{"formula": "PtV2(001) surface", "sg": "Fmmm", "case": "17.6 Å film", "xc": "r2SCAN", "electronic density of states near the Fermi level (within about 0.2 eV) [states/eV per atom]": 1.277}
{"formula": "vanadium(II) oxide(100) surface", "sg": "P4/nmm", "case": "9.8 Å film", "xc": "HISS", "remark": "doubtful", "electron work function [eV]": 3.0}
{"formula": "Al2AgSc2", "sg": "P4/mbm", "case": "neutral Ag monovacancy (VAg), 30-atom cell, from the pure elements", "xc": "PBEsol", "formation energy E_f [eV]": 2.0}
{"formula": "Sn2Ca4S3O5", "sg": "Pm", "xc": "PBEsol", "remark": "doubtful: the cell and its end members may not have kept one structure", "mixing energy relative to Ca2SnO4 and Ca2SnS4 in the Pbam structure [meV/atom]": 114.4}
{"formula": "VCo3Ga2", "sg": "P4/mmm", "case": "(101) surface, 10.4 Å film", "xc": "vdW-DF2", "electronic density of states near the Fermi level (within about 0.2 eV) [states/eV per atom]": 0.730}
{"formula": "Pt2V3Nb3(10-10) surface", "sg": "R32", "case": "4.0 Å film", "xc": "MACE-MPA-0 (machine-learned potential)", "surface energy per unit area [J m-2]": 2.3}
{"formula": "AlGa2Zr6", "case": "(10-10) film, about 13 Å thick (on the ordered crystal's own axes), with Zn for the outermost Ga", "xc": "N12", "electronic density of states near the Fermi level (within about 0.2 eV) [states/eV per atom]": 1.539}
{"formula": "Pd5CdP", "sg": "P4/mmm", "case": "neutral N interstitial, 28-atom cell, from the pure elements", "xc": "HSE06", "remark": "doubtful: it includes the strain energy of another functional's geometry", "formation energy E_f [eV]": 2.8}
{"formula": "beta-platinic oxide", "sg": "Pnnm", "case": "substitutional Ga on the Pt site (GaPt), 1 in 8", "xc": "r2SCAN+rVV10", "total spin moment per cell [μ_B]": 0.920, "maximum local spin moment [μ_B]": 0.068}
{"formula": "BiSn3Sc2", "sg": "I41/amd", "xc": "HISS", "electronic density of states near the Fermi level (within about 0.4 eV) [states/eV per atom]": 0.370}
{"formula": "CdLi2SiTe4", "sg": "I-42m", "xc": "HSE06", "crystallographic density Dx [g cm⁻³]": 4.533, "⟨dNN⟩ [angstrom]": 2.614, "unit-cell edge length a [angstrom]": 6.214, "lattice parameter c [angstrom]": 12.61, "mean bond length at the Te site for 4-fold coordination [angstrom]": 2.710}
{"formula": "Ca2Rh2Fe2AsP3", "sg": "C2", "xc": "PBEsol", "ΔEf [eV atom⁻¹]": -0.9}
{"formula": "RuPt2", "sg": "I4/mmm", "case": "(001) surface, 5.8 Å film", "xc": "optB88-vdW", "remark": "doubtful: it includes the strain energy of another functional's geometry", "surface energy per unit area [J m-2]": 2.0}
{"formula": "BaCoTaO5", "sg": "C2/c", "xc": "vdW-DF-C09", "electronic density of states near the Fermi level (within about 0.4 eV) [states/eV per atom]": 0.344, "spin polarization near the Fermi level [%]": -94.92, "maximum local spin moment [μ_B]": 2.811}
{"formula": "baria", "sg": "F-43m", "xc": "LDA", "bulk modulus [GPa]": 59, "experiment": "BaO (halite, Fm-3m): bulk modulus = 66.2 GPa (isothermal)"}
{"formula": "ZnSc3Ca3S8", "sg": "R-3m", "case": "substitutional P on the S site (PS) (6-fold site), 1 in 16", "xc": "HSE06", "electronic density of states near the Fermi level (within about 0.4 eV) [states/eV per atom]": 0.147}
{"formula": "K3NaCu2P2", "sg": "Pm", "case": "Rb substituting for K (site 2 of 3), 1 in 12", "xc": "r2SCAN", "unit-cell edge length a [angstrom]": 6.058, "b-axis length [angstrom]": 5.531, "lattice parameter c [angstrom]": 6.147, "avg. dopant–NN distance (15 neighbors) [angstrom]": 3.534, "per-atom volume change ΔV/V0 [%]": 1.415}
{"formula": "GaZnZr4", "sg": "I422", "case": "neutral Zn self-interstitial (Zn(i)), 24-atom cell, from the pure elements", "xc": "PBEsol", "formation energy E_f [eV]": 2.0}
{"formula": "Hg3Pd6Mg3LaSr2", "sg": "F222", "xc": "SevenNet-0 (machine-learned potential)", "polycrystalline transverse sound velocity [km/s]": 1.472, "θD from elastic constants [K]": 175.3}
{"formula": "Al3Cu3Ni2", "sg": "P-62m", "xc": "MS-PBEl", "electronic density of states near the Fermi level (within about 0.4 eV) [states/eV per atom]": 0.297}
{"formula": "ZnMgSi2Sb2As2", "sg": "C2", "xc": "mBEEF", "ΔEf [eV atom⁻¹]": -0.1}
{"formula": "Hg4CdSe3STe", "sg": "C2221", "xc": "PET-OMat-S (machine-learned potential)", "atomic volume [Å³ per atom]": 31}
{"formula": "1T-niobium(IV) telluride", "case": "substitutional Zr on the Nb site (ZrNb), 1 in 9", "xc": "r2SCAN+D3(BJ)", "electronic density of states near the Fermi level (within about 0.4 eV) [states/eV per atom]": 0.574}
{"formula": "Sn2Pb4Se5Te", "sg": "P3m1", "case": "neutral Se-on-Sn antisite defect (SeSn) (site 2 of 2), 36-atom cell", "xc": "HSE06", "remark": "doubtful", "theoretical max. energy gap near EF [eV]": 0.440, "theoretical electronic gap between occupied and empty levels [eV]": 0.440}
{"formula": "HfIrNi", "sg": "P21/m", "xc": "r2SCAN", "electronic density of states near the Fermi level (within about 0.4 eV) [states/eV per atom]": 0.675}
{"formula": "cadmium(II) telluride(100) surface", "sg": "P42/mnm", "case": "11.9 Å film", "xc": "vdW-DF-cx", "electron affinity (EA) [eV]": 4.0, "experiment": "CdTe (cubic, F-43m): electron affinity = 4.4 eV"}
{"formula": "tetragonal calcium dichloride(101) surface", "case": "3.5 Å film", "xc": "vdW-DF", "VBM depth below vacuum [eV]": 6.5}
{"formula": "copper monoxide", "sg": "P42/mmc", "case": "substitutional Te on the Cu site (TeCu), 1 in 16", "xc": "PBEsol", "electronic density of states near the Fermi level (within about 0.4 eV) [states/eV per atom]": 0.595}
{"formula": "BiY2La2Sb", "sg": "Imma", "xc": "HSE06", "bulk modulus [GPa]": 58}
{"formula": "Ge3Se2Te(010) surface", "sg": "P21/m", "case": "8.1 Å film", "xc": "HSE06", "electron affinity (EA) [eV]": 4.0}
{"formula": "ZnPSeS2", "sg": "C2/m", "xc": "HSE06+D3", "avg. interlayer spacing [angstrom]": 6.733}
{"formula": "TaOI2", "sg": "C2/m", "xc": "r2SCAN+D3(BJ)", "remark": "doubtful", "hole conductivity effective mass (directional harmonic mean) [m_0]": 1.439}